compound, space group, case, theory, remark, result
monoclinic HfO2, P21/c, "Sn on Hf's site next to Sn on Hf's site, charge +1, spin 1/2, about C1 symmetry, nucleus: O with 2 Sn at 2.05 to 2.10 Å and 1 Hf at 2.10 Å, 2.7 Å from the atom with the most spin", PBEsol on HSE06 geometries, -, isotropic ¹⁷O hyperfine coupling a -3.69 MHz; axial ¹⁷O hyperfine coupling b (A∥ = a + 2b) -12.6 MHz; net spin on the atom (in its Voronoi cell) 0.080 electrons
monoclinic ZrO2, -, "In atom occupying a Zr lattice site, charge +1, spin 1, about C1 symmetry, nucleus: O with 3 Zr at 2.04 to 2.22 Å, 2.84 Å from the atom with the most spin", DD-PBE0 on HSE06 geometries, "a lower, rearranged state exists", isotropic ¹⁷O hyperfine coupling a -2.74 MHz; axial ¹⁷O hyperfine coupling b (A∥ = a + 2b) -3.19 MHz; quadrupole coupling eQVzz/h of ¹⁷O -1.25 MHz; net spin on the atom (in its Voronoi cell) 0.036 electrons
θ-Al2O3, C2/m, "Mg on Al's site next to a vacancy of Al, charge -1, spin 3/2, on the Al site with 4 O at a mean 1.77 Å and the Al site with 6 O at a mean 1.93 Å, about Cs symmetry, nucleus: O with 3 Al at 1.92 to 1.94 Å, 1 Mg at 2.13 Å and 1 O at 2.17 Å, 3.4 Å from the atom with the most spin", HSE, the ground state is unsure, isotropic ¹⁷O hyperfine coupling a -12.5 MHz; axial ¹⁷O hyperfine coupling b (A∥ = a + 2b) -24.7 MHz; quadrupole coupling eQVzz/h of ¹⁷O -6.44 MHz; field-gradient asymmetry η 0.21; net spin on the atom (in its Voronoi cell) 0.441 electrons; net s spin on the atom (in its PAW sphere) 0.008 electrons